| Formula | Symmetry | Method | Formation energy per atom [eV/atom] |
|---|---|---|---|
| tetragonal CuAgSb | #129 | r2SCAN | 0.06 |